Q: What does VASP (mBJ) give for 20 µm of 4H-BP, doped to 6.83e15 cm⁻³ (remark: an upper limit)?
A: The log₁₀ J_tun at breakdown is -20 A/cm².

Task: estimate the VASP (mBJ) result for 3C-SiC (thickness 10 µm, doping 1e16 cm⁻³) (remark: an upper limit).
Answer: log₁₀ J_tun at breakdown -20 A/cm²

Task: estimate the Band-to-band tunnelling model with HSE06 gap and PBE momentum matrix elements result for 10-micron 2H-C at a doping level of 2e15/cm³ (remark: an upper limit).
Answer: log₁₀ J_tun at breakdown -20 A/cm²